Relaxed structures from a DFT study of randomly placed Nb atoms on Al sites in RuAl (Pm-3m); 11.8 per 100 lattice sites, or 24% of the Al sites

They can include metastable forms, forms that only their symmetry keeps from distorting, and reference structures, such as a clean host or a free molecule. Many lattices were held, and may come from another functional. Learned potentials proposed many of the starting structures, and made any amorphous part.

A periodic cell (81 Al, 25 Nb and 106 Ru atoms), relaxed in PBEsol with the lattice free:
212
Lattice="-0.0075 -12.1044 6.0539 3.0148 -6.0419 -12.0906 15.1105 3.0345 3.0249" pbc="T T T"
Al 4.545 -7.523 -10.585
Ru 3.026 -9.063 -9.101
Ru 6.062 -9.083 -9.101
Ru 3.011 -6.041 -9.107
Ru 6.073 -6.022 -9.086
Ru 9.051 -6.02 -9.061
Ru 12.117 -6.026 -9.071
Al 4.565 -13.646 -7.553
Al 4.555 -10.612 -7.595
Al 7.532 -10.607 -7.586
Nb 4.573 -7.557 -7.622
Al 7.576 -7.553 -7.594
Al 10.582 -7.549 -7.599
Al 13.561 -7.537 -7.554
Al 4.54 -4.538 -7.593
Al 7.552 -4.54 -7.568
Al 10.605 -4.527 -7.581
Al 13.575 -4.531 -7.56
Al 16.606 -4.509 -7.569
Ru 3.025 -12.11 -6.054
Ru 12.09 -12.139 -6.068
Ru 3.038 -9.066 -6.051
Ru 6.067 -9.091 -6.079
Ru 9.065 -9.081 -6.073
Ru 15.072 -9.074 -6.058
Ru 12.07 -9.043 -6.065
Ru 12.07 -6.051 -6.064
Ru 6.067 -6.047 -6.052
Ru 9.092 -6.048 -6.078
Ru 15.077 -6.023 -6.062
Ru 9.078 -3.015 -6.07
Ru 12.094 -3.034 -6.062
Ru 15.07 -3.04 -6.07
Ru 3.036 -18.105 -5.998
Ru 3.038 -15.144 -6.011
Ru 6.04 -15.118 -6.029
Ru 6.06 -12.106 -6.048
Ru 9.007 -12.106 -6.045
Ru 2.991 -6.052 -6.035
Ru 2.991 -3.01 -6.04
Ru 6.067 -3.036 -6.049
Nb 16.66 -10.667 -4.592
Al 13.562 -7.524 -4.565
Nb 4.526 -4.528 -4.555
Al 16.58 -4.514 -4.567
Nb 16.567 -1.499 -4.611
Al 4.555 -16.612 -4.494
Al 7.549 -16.608 -4.525
Al 10.589 -16.609 -4.501
Al 4.568 -13.611 -4.532
Al 7.525 -13.633 -4.518
Nb 10.531 -13.623 -4.515
Al 13.594 -13.626 -4.514
Nb 4.576 -10.597 -4.507
Al 7.572 -10.589 -4.534
Al 10.553 -10.587 -4.539
Nb 13.517 -10.587 -4.536
Al 4.548 -7.574 -4.503
Nb 7.591 -7.627 -4.533
Al 10.581 -7.542 -4.542
Nb 16.6 -7.506 -4.502
Nb 1.397 -4.503 -4.498
Nb 7.673 -4.546 -4.507
Al 10.628 -4.549 -4.532
Al 13.547 -4.54 -4.545
Nb 10.674 -1.515 -4.519
Al 13.583 -1.53 -4.521
Ru 3.029 -15.133 -3.022
Ru 6.051 -15.122 -3.006
Ru 9.036 -15.137 -2.988
Ru 12.101 -15.119 -3.002
Ru 15.068 -15.089 -2.987
Ru 2.995 -12.073 -2.992
Ru 6.098 -12.081 -2.993
Ru 9.019 -12.081 -2.998
Ru 12.104 -12.115 -2.993
Ru 15.076 -12.115 -3.003
Ru 3.025 -9.084 -2.977
Ru 6.051 -9.07 -2.97
Ru 9.077 -9.068 -3.003
Ru 12.073 -9.021 -3.02
Ru 15.078 -9.046 -3.02
Ru 3.001 -6.072 -2.999
Ru 6.046 -6.071 -2.99
Ru 9.091 -6.062 -2.987
Ru 12.084 -6.06 -3.019
Ru 15.045 -6.044 -3.02
Ru 2.995 -3.003 -3.012
Ru 6.05 -3.021 -2.988
Ru 9.079 -3.014 -2.976
Ru 12.109 -3.05 -2.978
Ru 15.058 -3.039 -3.008
Nb 4.544 -13.568 -1.517
Al 7.569 -13.615 -1.507
Al 10.578 -13.615 -1.506
Al 13.566 -13.619 -1.477
Al 16.584 -13.611 -1.514
Al 1.479 -10.579 -1.469
Al 4.52 -10.568 -1.463
Nb 10.59 -10.551 -1.475
Al 7.555 -10.542 -1.481
Al 13.584 -10.527 -1.499
Al 1.491 -7.607 -1.481
Al 7.572 -7.561 -1.461
Al 16.587 -7.555 -1.473
Al 10.592 -7.542 -1.456
Al 13.565 -7.533 -1.483
Al 7.563 -4.563 -1.467
Al 10.592 -4.582 -1.5
Al 13.554 -4.574 -1.462
Nb 16.573 -4.627 -1.492
Al 1.492 -4.541 -1.479
Al 7.575 -1.486 -1.474
Al 10.6 -1.502 -1.505
Al 13.553 -1.498 -1.509
Al 1.503 -1.446 -1.503
Nb 4.496 -1.42 -1.466
Nb 16.596 -10.587 -1.45
Al 4.528 -7.588 -1.45
Nb 4.504 -4.597 -1.397
Ru 3.007 -12.091 0.01
Ru 9.049 -12.085 0.014
Ru 12.123 -12.072 0.003
Ru 15.024 -12.082 0.008
Ru 6.052 -12.05 0.012
Ru 3.008 -9.075 -0.01
Ru 6.05 -9.073 0.012
Ru 9.057 -9.049 0.031
Ru 12.109 -9.036 0.03
Ru 15.076 -9.037 0.023
Ru 2.973 -6.081 0.029
Ru 6.063 -6.074 0.041
Ru 9.056 -6.05 0.012
Ru 12.085 -6.051 0.025
Ru 15.069 -6.069 0.044
Ru 15.093 -3.061 0.021
Ru 2.988 -3.016 0.031
Ru 6.043 -3.027 0.014
Ru 9.085 -3.037 -0.019
Ru 12.051 -3.046 -0.012
Ru 3.006 0.043 0.034
Ru 6.03 0.046 0.022
Ru 9.117 0.03 -0.016
Ru 12.061 0.04 -0.025
Ru 15.097 0.066 0.016
Nb 13.558 -1.538 1.443
Al 1.483 -13.561 1.497
Al 4.502 -13.585 1.515
Nb 7.527 -13.538 1.531
Al 1.512 -10.566 1.461
Al 10.595 -10.561 1.523
Al 16.568 -10.555 1.535
Al 4.501 -10.548 1.504
Al 7.569 -10.523 1.522
Al 13.568 -10.533 1.535
Al 1.513 -7.615 1.531
Al 4.492 -7.595 1.493
Al 7.559 -7.566 1.534
Al 10.6 -7.543 1.502
Al 1.528 -4.558 1.523
Al 4.528 -4.578 1.523
Al 10.567 -4.577 1.49
Al 13.552 -4.568 1.547
Al 7.572 -4.549 1.517
Al 4.524 -1.492 1.519
Nb 7.591 -1.498 1.538
Al 10.581 -1.508 1.495
Al 10.569 1.549 1.506
Nb 13.569 1.634 1.527
Al 13.568 -7.54 1.584
Ru 2.994 -12.077 3.001
Ru 6.009 -12.056 3.013
Ru 9.095 -12.084 3.036
Ru 15.057 -12.067 3.031
Ru 3.004 -9.085 3.022
Ru 6.013 -9.062 3.004
Ru 9.085 -9.051 3.004
Ru 12.07 -9.062 3.031
Ru 15.094 -9.067 3.022
Ru 0.025 -6.067 3.013
Ru 3.017 -6.067 3.016
Ru 6.008 -6.083 2.993
Ru 9.073 -6.067 3.012
Ru 12.063 -6.037 3.048
Ru 15.091 -6.032 3.033
Ru 6.002 -3.031 3.001
Ru 9.127 -3.034 3.02
Ru 12.043 -3.046 3.037
Ru 15.12 -3.044 3.025
Ru 12.049 0.018 3.014
Ru 15.138 0.025 3.023
Ru 12.114 -12.061 3.062
Al 1.521 -10.58 4.54
Al 4.477 -10.547 4.523
Nb 7.557 -10.539 4.542
Al 10.59 -10.539 4.516
Al 4.513 -7.583 4.508
Al 7.521 -7.573 4.511
Al 10.562 -7.563 4.484
Al 13.596 -7.565 4.506
Nb 7.546 -4.569 4.481
Al 10.568 -4.571 4.532
Al 13.595 -4.563 4.517
Nb 13.587 -1.515 4.497
Al 13.592 -10.509 4.559
Ru 5.997 -9.082 6.045
Ru 9.103 -9.054 6.046
Ru 12.047 -9.019 6.027
Ru 15.134 -9.026 6.033
Ru 12.065 -6.08 6.031
Ru 15.129 -6.088 6.022
Al 13.607 -7.569 7.564

A periodic cell (81 Al, 25 Nb and 106 Ru atoms), relaxed in PBEsol with the lattice free:
212
Lattice="-3.026 6.0409 -12.0906 3.0254 -12.0767 -6.0426 -15.1231 -3.0178 -0.0005" pbc="T T T"
Ru -15.124 -9.017 -18.111
Nb -4.529 -4.497 -16.664
Al -10.578 -7.597 -16.627
Al -7.566 -7.602 -16.634
Al -4.54 -7.579 -16.59
Al -13.602 -7.537 -16.644
Al -7.567 -4.504 -16.619
Al -1.532 -4.531 -16.624
Ru -9.038 -6.048 -15.151
Ru -12.144 -9.076 -15.136
Ru -9.056 -9.101 -15.139
Ru -15.174 -6.074 -15.135
Ru -12.095 -6.051 -15.144
Ru -6.074 -6.043 -15.129
Ru -3.026 -6.041 -15.141
Ru 0.015 -6.009 -15.134
Ru -15.183 -3.016 -15.11
Ru -12.068 -3.036 -15.116
Ru -9.053 -3.001 -15.138
Ru -6.05 -3.002 -15.136
Ru -3.005 -3 -15.105
Nb -13.689 -4.583 -13.689
Al -10.625 -10.567 -13.602
Al -13.612 -10.532 -13.597
Nb -10.554 -7.68 -13.619
Al -13.61 -7.566 -13.613
Al -7.579 -7.563 -13.623
Al -4.553 -7.543 -13.626
Nb -1.459 -7.536 -13.618
Nb -10.497 -4.582 -13.603
Al -1.537 -4.556 -13.603
Al -7.537 -4.539 -13.589
Al -16.668 -1.531 -13.57
Al -13.625 -1.524 -13.581
Al -4.512 -1.506 -13.571
Al -1.541 -1.528 -13.568
Nb -10.587 -1.444 -13.577
Al -7.547 1.516 -13.581
Al -4.539 1.475 -13.575
Nb -4.531 -4.533 -13.53
Nb -7.482 -1.508 -13.531
Ru -12.123 -9.074 -12.061
Ru -9.044 -9.102 -12.063
Ru -6.069 -9.028 -12.112
Ru -3.039 -9.028 -12.098
Ru 0.049 -9.042 -12.095
Ru -15.168 -6.089 -12.078
Ru -12.096 -6.08 -12.085
Ru -9.046 -6.054 -12.071
Ru -6.079 -6.076 -12.08
Ru -3.025 -6.069 -12.051
Ru 0.018 -6.009 -12.072
Ru -15.15 -3.02 -12.086
Ru -12.09 -3.042 -12.076
Ru -15.154 0.023 -12.128
Ru -9.054 0.035 -12.062
Ru -6.021 0.033 -12.054
Ru -3.021 -0.008 -12.075
Ru -12.102 0.057 -12.094
Ru -15.144 3.032 -12.095
Ru -12.096 3.007 -12.094
Ru -9.079 2.998 -12.069
Ru -6.043 3.008 -12.067
Ru -3.001 2.997 -12.078
Ru -9.059 -3.015 -12.045
Ru -6.051 -3.022 -12.019
Ru -3.007 -3.018 -12.041
Al -13.617 -10.572 -10.555
Al -10.611 -10.557 -10.561
Al -7.558 -10.552 -10.557
Nb -4.6 -10.522 -10.619
Al -13.62 -7.583 -10.567
Al -10.548 -7.583 -10.576
Al -7.567 -7.549 -10.554
Al -4.561 -7.528 -10.568
Al -1.47 -7.53 -10.562
Nb -13.653 -4.609 -10.609
Al -10.571 -4.572 -10.557
Al -1.543 -4.581 -10.557
Al -10.566 -1.467 -10.587
Al -4.536 -1.485 -10.564
Al -1.538 -1.501 -10.57
Nb -13.639 -1.397 -10.584
Al -16.658 1.514 -10.602
Al -10.573 1.523 -10.577
Al -7.544 1.535 -10.562
Al -4.522 1.529 -10.566
Al -1.517 1.517 -10.587
Al -13.663 1.56 -10.598
Al -4.506 4.509 -10.575
Al -7.529 -4.567 -10.546
Al -4.56 -4.582 -10.542
Al -7.537 -1.468 -10.529
Ru -12.119 -12.106 -9.081
Ru -9.046 -9.063 -9.071
Ru -12.112 -9.031 -9.088
Ru -6.07 -9.039 -9.051
Ru -3.026 -9.029 -9.073
Ru -12.081 -6.074 -9.065
Ru -6.057 -6.061 -9.061
Ru -3.026 -6.068 -9.068
Ru -9.08 -6.043 -9.066
Ru 0.001 -6.035 -9.071
Ru -3.048 -3.055 -9.102
Ru -0.032 -3.061 -9.056
Ru -15.142 -3.001 -9.069
Ru -12.099 -3.021 -9.101
Ru -9.059 -3.029 -9.104
Ru -6.043 -3.015 -9.084
Ru -15.156 0.031 -9.058
Ru -9.051 0.046 -9.09
Ru -6.041 0.028 -9.068
Ru -3.03 0.036 -9.087
Ru -12.107 0.073 -9.073
Ru -9.079 3.025 -9.069
Ru -6.049 3.025 -9.076
Ru -2.99 3.005 -9.086
Ru -9.07 -12.075 -9.049
Ru -6.031 -12.078 -9.029
Ru 0.016 -9.041 -9.046
Nb -10.571 -1.467 -7.66
Al -13.599 -10.56 -7.592
Nb -10.615 -10.563 -7.558
Al -1.505 -10.541 -7.556
Al -13.627 -7.584 -7.59
Al -10.555 -7.581 -7.579
Al -7.566 -7.534 -7.576
Al -4.564 -7.532 -7.589
Al -1.491 -7.522 -7.559
Al -1.554 -4.59 -7.566
Nb -13.582 -4.531 -7.565
Al -10.547 -4.539 -7.586
Al -7.528 -4.529 -7.605
Al -4.551 -4.546 -7.589
Al -13.641 -1.454 -7.562
Al -7.542 -1.5 -7.613
Al -4.546 -1.491 -7.622
Nb -1.614 -1.533 -7.586
Al -10.561 1.547 -7.562
Al -7.545 1.541 -7.595
Al -4.536 1.526 -7.577
Al -1.523 1.538 -7.559
Al -10.599 -13.549 -7.51
Al -7.555 -10.575 -7.541
Nb -4.55 -10.525 -7.46
Al 1.498 -10.543 -7.527
Ru -12.143 -9.05 -6.057
Ru 0.018 -9.028 -6.066
Ru -12.104 -6.065 -6.06
Ru -6.031 -6.054 -6.072
Ru -3.051 -6.072 -6.07
Ru 0.023 -6.051 -6.066
Ru -9.066 -6.038 -6.067
Ru -9.057 -2.997 -6.075
Ru -6.017 -2.983 -6.086
Ru -3.073 -3.027 -6.055
Ru 0.009 -3.043 -6.066
Ru -12.106 0.04 -6.059
Ru -9.065 0.006 -6.093
Ru -6.049 0 -6.067
Ru -3.025 0.012 -6.051
Ru -12.138 -12.089 -6.025
Ru -9.051 -12.088 -6.023
Ru -6.059 -12.093 -6.006
Ru -3.049 -12.103 -6.004
Ru 0.014 -12.084 -6.029
Ru -9.021 -9.05 -6.032
Ru -6.078 -9.014 -6.003
Ru -3.027 -8.994 -6.043
Ru -15.131 -2.996 -6.049
Ru -12.103 -2.987 -6.048
Ru -15.131 0.01 -6.041
Al -10.614 -10.598 -4.574
Nb -1.515 -4.578 -4.558
Nb -7.478 -4.517 -4.586
Al -4.53 -4.545 -4.559
Al -7.539 -1.512 -4.554
Al -7.555 -10.59 -4.549
Al -13.626 -7.566 -4.538
Nb -10.585 -7.632 -4.542
Al 1.509 -7.551 -4.547
Al -7.545 -7.509 -4.529
Al -4.533 -7.516 -4.54
Al -1.477 -7.522 -4.525
Nb -10.601 -4.52 -4.526
Al -13.608 -1.454 -4.548
Al -4.532 -1.502 -4.545
Al -1.543 -1.514 -4.54
Nb -10.577 -1.421 -4.499
Nb -4.498 1.544 -4.545
Al -1.515 1.529 -4.544
Nb -13.697 -4.51 -4.447
Ru 0.022 -6.058 -3.001
Ru -12.114 -6.049 -2.985
Ru -9.086 -6.014 -3.006
Ru -6.014 -6.027 -3.014
Ru -3.023 -6.037 -3.019
Ru 0.016 -3.061 -2.996
Ru -12.117 -2.99 -2.985
Ru -9.058 -3.009 -3.003
Ru -6.037 -3.011 -3.027
Ru -3.036 -3.029 -3.022
Ru -15.131 -2.948 -3.014
Ru -6.077 -0.002 -3.029
Ru -2.999 -0.001 -3.012
Al -13.623 -4.492 -1.46
Al -10.598 -4.495 -1.48
Al -7.529 -4.491 -1.499
Al -10.589 -1.514 -1.453
Al -7.578 -1.529 -1.47
Nb -4.567 -1.514 -1.475
Nb -1.438 -1.532 -1.482

A periodic cell (81 Al, 25 Nb and 106 Ru atoms), relaxed in PBEsol with the lattice free:
212
Lattice="0.0005 -6.0365 12.0915 -9.0675 9.0545 6.0453 -12.0984 -9.0606 -3.0262" pbc="T T T"
Nb -13.538 -7.63 -1.5
Al -10.556 -7.571 -1.489
Ru -12.07 -9.1 0.034
Ru -9.033 -6.051 0.011
Ru -15.117 -6.041 0.046
Ru -12.09 -6.043 0.015
Ru -9.04 -2.97 0.001
Ru -6.054 -2.992 -0.001
Al -13.599 -7.593 1.503
Al -10.556 -7.58 1.506
Al -16.64 -4.486 1.513
Al -13.601 -4.487 1.509
Nb -10.547 -4.486 1.5
Al -7.532 -4.492 1.512
Al -4.564 -4.491 1.49
Al -13.617 -1.471 1.487
Al -10.571 -1.495 1.513
Al -7.551 -1.504 1.525
Al -4.55 -1.512 1.515
Al -1.54 -1.516 1.542
Nb -4.519 1.458 1.561
Ru -12.104 -12.051 3.02
Ru -12.089 -9.099 2.997
Ru -9.029 -9.082 3.008
Ru -15.112 -6.046 2.978
Ru -12.098 -6.049 2.995
Ru -9.042 -6.049 3.008
Ru -6.018 -6.048 2.994
Ru -18.144 -2.957 3.024
Ru -15.084 -2.989 2.996
Ru -12.125 -2.983 3.016
Ru -9.058 -2.985 3.033
Ru -6.025 -2.987 3.008
Ru -3.063 -2.996 3.042
Ru -18.113 -0.029 3.042
Ru -15.142 -0.021 3.002
Ru -12.087 -0.026 3.015
Ru -9.115 3.016 3.014
Ru -6.03 3.013 3.03
Ru -9.106 -0.036 3.057
Ru -6.064 -0.04 3.057
Ru -3.032 -0.044 3.069
Al -13.615 -10.567 4.52
Al -10.566 -10.579 4.536
Nb -10.505 -7.632 4.542
Al -7.526 -7.552 4.527
Nb -16.611 -4.461 4.521
Al -13.631 -4.541 4.52
Nb -7.449 -4.535 4.531
Al -13.63 -1.487 4.537
Al -7.571 -1.523 4.547
Al -1.523 -1.547 4.536
Nb -13.655 1.491 4.516
Al -10.593 1.484 4.541
Al -7.572 1.503 4.512
Al -13.641 4.532 4.54
Nb -10.653 4.56 4.508
Nb -7.535 4.574 4.512
Nb -13.6 -7.593 4.55
Nb -10.632 -4.475 4.604
Al -4.524 -4.511 4.553
Al -19.625 -1.486 4.553
Al -16.582 -1.49 4.557
Al -10.609 -1.505 4.563
Al -4.561 -1.543 4.577
Al -16.623 1.462 4.562
Al -4.556 1.479 4.554
Ru -18.13 -2.968 6.042
Ru -9.068 0.01 6.043
Ru -6.086 -0.026 6.02
Ru -3.021 -0.034 6.013
Ru -9.078 3.007 6.044
Ru -6.053 3.012 6.029
Ru -12.119 6.072 6.041
Ru -9.059 8.995 6.037
Ru -12.112 -12.056 6.058
Ru -15.127 -9.094 6.068
Ru -12.095 -9.103 6.085
Ru -9.03 -9.093 6.069
Ru -6.021 -6.053 6.075
Ru -15.12 -6.037 6.067
Ru -12.107 -6.046 6.084
Ru -9.059 -6.039 6.065
Ru -15.087 -3.006 6.072
Ru -12.163 -3.011 6.068
Ru -9.041 -3.025 6.061
Ru -6.03 -2.997 6.089
Ru -3.016 -3.016 6.058
Ru -18.131 -0.002 6.055
Ru -15.127 -0.022 6.071
Ru -12.114 -0.005 6.052
Ru -15.144 3.031 6.069
Ru -12.114 3.013 6.066
Ru -9.062 6.085 6.051
Al -10.544 -10.579 7.546
Al -16.649 -7.561 7.526
Al -10.551 -7.567 7.546
Al -4.552 -7.555 7.548
Al -7.546 -7.547 7.534
Al -16.637 -4.512 7.55
Al -4.517 -4.516 7.544
Al -16.607 -1.502 7.542
Al -7.556 -1.493 7.55
Nb -4.574 1.44 7.538
Al -13.631 1.481 7.543
Al -10.618 1.505 7.54
Al -7.553 1.5 7.536
Al -7.551 4.554 7.536
Al -13.621 -10.572 7.571
Al -13.633 -7.564 7.568
Al -13.624 -4.526 7.588
Al -10.584 -4.539 7.585
Al -7.544 -4.535 7.567
Al -1.523 -4.521 7.551
Al -19.606 -1.505 7.582
Al -13.633 -1.49 7.586
Nb -10.58 -1.497 7.558
Al -4.513 -1.515 7.562
Al -16.602 1.474 7.564
Nb -10.606 4.555 7.626
Ru -15.155 -9.05 9.023
Ru -12.09 -9.042 9.026
Ru -9.029 -9.029 9.035
Ru -18.12 -6.057 9.049
Ru -15.153 -6.06 9.017
Ru -12.087 -6.071 9.019
Ru -6.066 -6.057 9.031
Ru -2.997 -6.073 9.039
Ru -9.067 -6.039 9.046
Ru -6.061 -3.01 9.03
Ru -9.047 2.988 9.047
Ru -12.116 -12.062 9.062
Ru -8.987 -12.086 9.072
Ru -6.067 -9.034 9.08
Ru -18.096 -2.992 9.067
Ru -15.139 -3.011 9.055
Ru -12.098 -3.018 9.069
Ru -9.075 -3.05 9.058
Ru -2.998 -2.995 9.059
Ru -15.105 0.004 9.073
Ru -12.136 0.003 9.071
Ru -9.042 0.034 9.052
Ru -6.068 -0.015 9.075
Ru -12.166 3.017 9.058
Ru -6.05 3.002 9.057
Ru -9.062 6.087 9.066
Nb -10.498 -10.542 10.504
Al -4.561 -7.556 10.543
Al -13.633 -7.521 10.549
Al -10.586 -7.544 10.531
Nb -4.539 -4.559 10.473
Nb -7.554 4.566 10.548
Nb -13.669 -10.484 10.595
Al -7.525 -10.527 10.608
Al -16.597 -7.549 10.555
Al -7.564 -7.526 10.553
Al -16.622 -4.553 10.554
Nb -13.614 -4.557 10.57
Al -10.59 -4.577 10.552
Al -7.564 -4.559 10.577
Nb -19.64 -4.522 10.6
Al -1.515 -4.547 10.556
Al -16.589 -1.487 10.567
Al -13.631 -1.521 10.583
Al -10.596 -1.49 10.557
Nb -7.586 -1.525 10.608
Al -4.557 -1.518 10.575
Al -13.634 1.506 10.611
Nb -10.625 1.523 10.571
Al -7.543 1.5 10.621
Al -10.596 4.537 10.601
Ru -15.141 -9.03 12.109
Ru -12.092 -9.008 12.084
Ru -18.106 -6.067 12.08
Ru -15.144 -6.059 12.089
Ru -12.072 -6.074 12.087
Ru -9.1 -6.075 12.062
Ru -6.058 -6.07 12.083
Ru -3.024 -6.078 12.08
Ru -18.092 -3 12.097
Ru -15.172 -3.03 12.089
Ru -12.053 -3.022 12.084
Ru -9.129 -3.027 12.082
Ru -6.021 -3.035 12.111
Ru -3.022 -3.023 12.08
Ru -15.133 0.011 12.076
Ru -12.105 -0.009 12.088
Ru -9.08 0.01 12.13
Ru -6.031 0.003 12.103
Ru -12.116 3.029 12.11
Ru -9.07 3.014 12.107
Al -16.639 -7.56 13.61
Al -16.613 -4.576 13.585
Al -13.623 -4.564 13.571
Al -10.613 -4.582 13.595
Nb -7.643 -4.573 13.6
Al -16.608 -1.481 13.617
Nb -13.641 -1.523 13.603
Al -10.586 -1.48 13.596
Al -7.549 -1.511 13.612
Al -4.537 -1.498 13.605
Al -10.601 1.512 13.576
Al -7.528 1.521 13.587
Nb -19.611 -4.547 13.66
Ru -12.081 -3.053 15.081
Ru -15.171 -3.029 15.112
Ru -12.109 0.049 15.096
Ru -9.074 0.032 15.08
Ru -6.018 0.028 15.082
Ru -9.088 2.992 15.11
Al -10.581 1.506 16.621
Al -7.535 1.52 16.577
